NaBTeO5 [C2/c, no. 15] was studied in r2SCAN, where its net magnetic moment equals 0.00 μB per atom. Within r²SCAN+rVV10, RbLi2Bi3Se6 [C2/m, no. 12] is found to have a formation energy of -0.83 eV per atom. CaTi4Sn3O12 [Pmmn, no. 59] was studied in r2SCAN, where its bulk modulus equals 70 GPa. GaAl4S8 [F-43m, no. 216] was studied in r²SCAN+rVV10, where its density equals 3.01 g/cm³, its energy above competing phases equals 68 meV/atom, its cohesive energy equals 4.34 eV/atom and its states at Fermi level equals 0.60 per eV per atom. Within r²SCAN+U, PbCu7W8O32 [C2, no. 5] is found to have a density of 7.98 g/cm³ and an energy above competing phases of 36 meV/atom. Within r2SCAN, HfFeP6 [C2/m, no. 12] is found to have a formation energy of -0.30 eV per atom. Ba2Bi2O5 [P3121, no. 152] was studied in r²SCAN+U, where its formation energy equals -2.13 eV per atom. Within r2SCAN, a (111)-oriented surface of LaSn [Cmcm, no. 63] is found to have a work function of 3.48 eV. A (01-11)-oriented surface of niobium subcarbide (Nb2C) [P-3m1, no. 164] was studied in r2SCAN, where its surface energy equals 2.46 J/m². Within r2SCAN, Zr6O [P-31m] is found to have a bulk modulus of 116 GPa. Within r2SCAN, Nb2Co2AlSb [I-42d, no. 122] is found to have a density of 7.60 g/cm³ and a cohesive energy of 5.11 eV/atom. Within r2SCAN, Sc2Se2S [Fddd, no. 70] is found to have a formation energy of -2.04 eV per atom. Within r2SCAN, a (041)-oriented surface of Pt5Cu2Si [Pbam, no. 55] is found to have a surface energy of 1.62 J/m². Within r2SCAN, a (10-10)-oriented surface of lithium nitride (Li3N) [P63/m, no. 176] is found to have a work function of 2.19 eV. Within r2SCAN, SrCa3Ni13 [R3m] is found to have a volume of 15.2 Å³ per atom. Within G₀W₀@r²SCAN, Li5Ga4Al11O10N10 [Pmc21, no. 26] is found to have a computed excess of the least direct gap over the band gap by G0W0, before the exciton of 0.00 eV. Within r2SCAN, W4GeSi7 [P4mm, no. 99] is found to have a volume of 13.6 Å³ per atom. Within HSE06, Li2Ba3(O2)4 [C2/c, no. 15] is found to have a formation energy of -1.71 eV per atom. LiRh4In5 [Cmmm] was studied in r²SCAN+rVV10, where its computed band gap equals 0.00 eV. A (010)-oriented surface of CaTiN2 [Pmc21, no. 26] was studied in PBEsol, where its ionization potential equals 2.87 eV. Within r2SCAN, La2Cu2In [P4/mbm] is found to have a formation energy of -0.37 eV per atom. Within r²SCAN+rVV10, GaAl4As5 [Cmc21] is found to have a volume of 22.7 Å³ per atom. Within G0W0 with the Bethe-Salpeter equation (from r²SCAN), Rb2CaSnO4 [Pbcm] is found to have a computed optical gap by G0W0 and the Bethe-Salpeter equation of 4.59 eV, an energy of the lowest direct exciton by G0W0 and the Bethe-Salpeter equation of 4.62 eV and a computed binding energy of the exciton that the optical gap counts of 0.46 eV. Within r²SCAN+rVV10, LiAsTeO6 [P312] is found to have a formation energy of -1.43 eV per atom.